Simulation summary

MoF6 adsorbed on 4H-SiC(0001), with one H on each top Si atom (coverage 1.02 per nm², intact) was studied in r2SCAN+rVV10 (remark: the gap nearly closes, so it's sensitive to the cell and method), where its shortest adsorbate-surface Mo(ads)···H(surf) contact (non-bonded) equals 3.64 Å and its maximum change in Mo–F bond length upon adsorption equals 0.003 Å.